1. MnCo3N (#221): DFT-r2SCAN volume-normalised absorption cross-section of a small spherical particle in water over 400–700 nm 9.5 μm²/μm³, volume-normalised absorption cross-section of a small spherical particle in water over 700–1350 nm 3.8 μm²/μm³
2. Cu2Ag3In4 (#12): DFT-r2SCAN R at λ = 450 nm 69 %, R at λ = 550 nm 73 %, R at λ = 633 nm 75 %, R at λ = 650 nm 75 %
3. CeInGa2I6 (#146): r2SCAN+U electron DOS mass m_de 23 m₀, N_c at room temperature 2.8e+21 cm⁻³, energy offset of the next same-spin conduction band 0.00 eV, energy separation to the opposite-spin conduction band minimum 0.88 eV, effective mass of holes 0.81 m₀, m_dh* 0.70 m₀
4. GaSb4F13 (#82): r2SCAN+SOC spin splitting of the valence band 0.00 meV, spin splitting Δ_CB 0.00 meV, k-linear conduction-band spin-splitting coefficient 0.11 eV Å
5. X2-Sc2SiO5 (#15): GW (G₀W₀@r2SCAN) theoretical E_g 7.50 eV
6. Fe4Rh2Pd3 (#164): DFT-r2SCAN average interband dielectric loss factor ε″ over the 800–2500 nm band 27
7. CrH2 (#139): DFT-r2SCAN average interband dielectric loss factor ε″ over the 800–2500 nm band 19
8. Sr3Mg2Al4 (C2/m): DFT-r2SCAN volume-normalised absorption cross-section of a small spherical particle in water over 400–700 nm 20 μm²/μm³, volume-normalised absorption cross-section of a small spherical particle in water over 700–1350 nm 6.5 μm²/μm³